crystal & symmetry & case & theory & result \\
\hline
Ba4Cu3ZrO9 & No. 223 & - & DFT (r2SCAN) & volume 15.0 Å³/atom \\
CaThF6 & No. 65 & - & DFT (r2SCAN) & net moment 0.00 μB/atom \\
TiV2Mo3B4 & No. 38 & - & DFT (r2SCAN) & net moment 0.00 μB/atom \\
NaNbSe2 & No. 194 & - & DFT (PBE) & density 5.48 g/cm³; cohesive energy 4.35 eV/atom \\
BaCoO2 & No. 122 & - & DFT (r2SCAN) & energy of formation -1.93 eV/atom \\
TlCuMgSe2 & Cccm & - & DFT (PBEsol) & energy of formation -0.56 eV/atom \\
MAX-phase Mo2GaC & - & compare: mixture & RPBE against the same mixture & energy in RPBE above the mixture of its competing phases -1 meV per atom \\
Cs2NiPdF6 & P-3m1 & - & r2SCAN+U & largest atomic moment 1.75 μB; magnetisation 0.00 T; lead of parallel spins over the best other order -101 meV per magnetic atom \\